First-principles data

PBEsol predicts that the band of the bend of SiH bonded to two Si (the higher in wavenumber of 2 such; one mode per cell) at the reacting site after the step H* + H* → H2(g) (with both atoms from the first of two neighbouring top atoms that aren't dimerised (SiH-H and SiH-H); each site atom also has an outer H) on hydrogen-terminated Si(001) 2×1 surface (2.4 nm² cell) (remark: the product may have lower forms) has an ω_harm of 616 cm⁻¹.